Calculated properties

PBEsol (partly with r2SCAN force constants) + T-matrix and Boltzmann transport gives Cu on Si's site in 4H-SiC (P63mc) (4H polytype, hexagonal (h) Si site, charge -2, 1 unpaired electron, no free-carrier scattering, 1e20 defects/cm³, averaged over directions) (remark: the same calculation in r2SCAN missed its lab check on dopants that give free carriers; leaves out scattering by the defect's spin or reorientation; rough, as its electronic state depends on the k-points; sensitive to a small gap between the defect's levels) a lattice thermal conductivity at 300 K (with only the defect's mass change) of 247 W/(m K).